First-principles data

Within harmonic transition-state theory on r2SCAN+rVV10//rev-vdW-DF2, the elementary step CH2NH* + * → CHNH* + H* on Mo(111) (remark: the same calculation in rev-vdW-DF2 missed its lab check on barriers) is found to have a lg(k_fwd/s⁻¹) at 200 °C of 8.4, a lg(k_fwd/s⁻¹) at 300 °C of 9.3, a lg(k_fwd/s⁻¹) at 400 °C of 9.8, a base-10 logarithm of the per-site reverse rate constant in s⁻¹ at 300 °C and unit coverages of 6.2 and a log10 of the reaction probability per gas-surface collision at 300 °C of 0.0.
Within harmonic transition-state theory on r2SCAN+rVV10//rev-vdW-DF2, BO* → B* + O* on Ru(0001) (remark: the same calculation in rev-vdW-DF2 missed its lab check on barriers) is found to have a lg(k_fwd/s⁻¹) at 200 °C of -8.8, a lg(k_fwd/s⁻¹) at 300 °C of -5.1, a lg(k_fwd/s⁻¹) at 400 °C of -2.6 and a base-10 logarithm of the per-site reverse rate constant in s⁻¹ at 300 °C and unit coverages of -2.0.